Computed values

Cu3CoSe4 [P-43m] | HSE06 hybrid DFT | calculated band gap 0.00 eV
BaCa6Mg2 [C2/m] | r2SCAN meta-GGA | calculated band gap 0.00 eV